Crystal	Space group	System	Functional	Remark	Result
gaseous Ru(C2H4)(CO)2	-	name: dicarbonyl(ethylene)ruthenium	ωB97X-D3(BJ)	-	zero-point energy 1.922 eV
wurtzite GaN with Lu on 25% of the cation sites	-	stress-free, one quasi-random Ga36Lu12N48 cell	HSE06	not checked against measurements	longitudinal sound speed along c at open circuit 6.20 km/s
a-InGaZnO (In:Ga:Zn = 3:1:2)	-	O atom (neighbours Zn at 1.95 Å (which has 4 O), Zn at 2.00 Å (4 O), In at 2.14 Å (3 O), In at 2.25 Å (6 O); 3.32 Å from the defect) at an O vacancy (charge +1; the missing O was bonded to 1 In, 1 Ga and 2 Zn; nearest metals In at 1.8 Å, Zn at 2.2 Å, Zn at 2.6 Å, Ga at 3.0 Å and Ga at 3.6 Å)	HSE06 on r²SCAN geometries	not checked against measurements; a learned potential made the glass; this form is never the stable one in HSE06	isotropic ¹⁷O hyperfine coupling -46.6 MHz; principal ¹⁷O hyperfine value (smallest in size) -36.2 MHz; principal ¹⁷O hyperfine value (middle in size) -36.5 MHz; principal ¹⁷O hyperfine value (largest in size) -67.1 MHz
C₂H₄_ads on copper (111)	-	-	r²SCAN+rVV10//rev-vdW-DF2	the same calculation in rev-vdW-DF2 missed its lab check on binding energies	harmonic free energy of adsorption at 10 Pa (200 °C) 0.47 eV; harmonic free energy of adsorption at 10 Pa (300 °C) 0.69 eV; harmonic free energy of adsorption at 10 Pa (400 °C) 0.91 eV
B segregant at the O-terminated Ir(111)/SiO₂(0001) coincidence interface (SiO₂ as α-quartz)	-	areal solute density 1/0.83 nm⁻², commensurate 13:4 surface cells, θ = 13.9°, ε(SiO₂) = -0.4%, -0.4%	r2SCAN	not checked against measurements; an idealized interface, with no sites tried inside the SiO2; the partner has distorted; a lower, rearranged form isn't counted; the fracture surfaces are metastable; the bare oxygen-rich face may have a lower form	free-surface segregation energy from an interstitial site in bulk Ir (negative if bound) (solute on the Ir fracture surface) -1.39 eV
diamond cubic Si	Fd-3m	Al on Si's site next to interstitial Co, charge 0, spin 1, about C3v symmetry, nucleus: Al with 4 Si at 2.38 to 2.47 Å and 1 Co at 2.42 Å, part of the defect, 2.42 Å from the atom with the most spin	r²SCAN on HSE06 geometries	the isotropic part lacks core polarization	isotropic ²⁷Al hyperfine coupling a 9.46 MHz; axial ²⁷Al hyperfine coupling b (A∥ = a + 2b) -2.30 MHz
NiSi	Pnma	W on Si's site	r2SCAN	-	Bader charge of W 0.78 e; magnetic moment of W 0.0 μB; relaxation volume 4.3 Å³; shortest W-Ni distance 2.38 Å; shortest W-Si distance 2.63 Å
amorphous indium gallium oxide with an atomic In:Ga ratio of 1:1	-	In atom (bonded to 5 O; to 6 O without the defect; 3.89 Å from the defect) at interstitial H (charge -1; as a hydroxyl; nearest metals Ga at 2.4 Å, In at 2.6 Å, In at 2.7 Å, Ga at 2.8 Å and Ga at 2.9 Å)	r2SCAN	such values missed their lab check, which had only other elements; a learned potential made the glass; the structure isn't a minimum in HSE06; metals trap two of the electrons, and in HSE06 such forms are almost never as stable as charge +1; includes a lasting rearrangement of the glass	quadrupole coupling C_Q of ¹¹⁵In -112 MHz; field-gradient asymmetry η 0.33